Li<sub>4</sub>Zn<sub>4</sub>As<sub>3</sub>P (space group No. 215), Cd<sub>Zn</sub> center, 1/8 substitution by RPBE+D3 → calculated largest spacing between adjacent energy levels near the Fermi level 0.983 eV, calculated E<sub>gap</sub> (HOMO-LUMO) 0.983 eV
InGaAl2N4 (space group P3m1), Y substituting for In, 1 in 4 by GGA-PBE → substitution energy -2.8 eV
HfGeZrTiO<sub>8</sub> (space group No. 5), neutral V<sub>O</sub> center (next to 1 Ti), supercell size: 24 atoms by r²SCAN → average nearest-neighbor outward relaxation at the defect site -0.141 Å, largest atomic shift in the host crystal 0.193 Å
Sb<sub>4</sub>S<sub>3</sub>Te<sub>3</sub> (space group No. 8), nanosheet, 2-layer-thick film by LDA (remark: doubtful) → electron affinity χ 5.6 eV
(110)-oriented ZrSiO<sub>4</sub> surface (space group No. 141), slab thickness = 4.7 Å by PBE0@PBE → calculated direct band gap 6.614 eV
(110)-oriented C surface (space group No. 227), 6.3 Å slab, dangling bonds saturated with H by HSE06@PBE → calculated direct band gap 3.014 eV; vs observed: bulk C (diamond, Fd-3m): smallest direct gap = 7.3 eV (Γ25'v to Γ15c)
CaSO<sub>4</sub> (space group No. 216), neutral V<sub>S</sub> center, 24-atom supercell, elemental reference states by SevenNet-l3i5 (machine-learned potential) → E<sub>f</sub> 14.1 eV
WSiC2 (space group R3m), P substituting for C (3-fold site), 7.14% P by GGA-PBE → unit-cell parameter a 3.142 Å, unit-cell parameter c 17.06 Å, ⟨d<sub>NN</sub>⟩ (dopant site, 3-fold coordination) 2.225 Å, relative change in volume per atom 3.257 %